Calculated properties

baddeleyite-type hafnium oxide, Mo atom occupying a Hf lattice site (MoHf), energetically preferred configuration in each charge state / DD-r2SCAN (remark: not checked against measurements) / transition level above valence band (+1/0): 2.89 eV / pressure coefficient of the transition level's height above the valence band (+1/0): 16 meV/GPa / pressure coefficient of the transition level's depth below the conduction band (+1/0): -8 meV/GPa